The Ni$_\text{i}$ defect in corundum-type Ga$_{2}$O$_{3}$ (q = +2, spin state 2S = 2) was studied in hybrid DFT (HSE06), where its smallest eigenvalue of the on-site force-constant matrix of Ni equals 18.0 eV/Å², its on-site IFC of Ni (intermediate axis) equals 18.0 eV/Å² and its on-site spring constant k$_{max}$ of nickel in the direction of greatest stiffness equals 25.4 eV/Å².